Calculated properties

* OH-terminated α-cristobalite SiO2(101) bearing 4.9 single Si–OH groups per square nanometer, C atom (in C9H23HfN2O; bonded to 2 H, N and C; one of 2 alike) of the adsorbed product of the step O-Hf(NEtMe)3* + iPrOH → O-Hf(NEtMe)2(OiPr)* + HNEtMe (earlier: Hf(NEtMe)4 binds at O-H and loses NEtMe as HNEtMe), at a coverage of 0.61/nm²: HSE06 ΔSCF on r2SCAN+rVV10 geometries (remark: its lab check passed, but had no case like this; the product may have lower forms) core-level C 1s binding energy (from the vacuum level of the adsorbate-free surface, calibrated to one measured line) 290.62 eV